Calculated properties

CH<sub>3</sub>OH on (111)-oriented iridium with a preadsorbed MeCp density of 1.9 × 10¹⁴ cm⁻², 1.61 nm² surface supercell | RPBE//rev-vdW-DF2 (remark: the same calculation in rev-vdW-DF2 missed its lab check on clean surfaces) | adsorption energy (negative if bound): -0.02 eV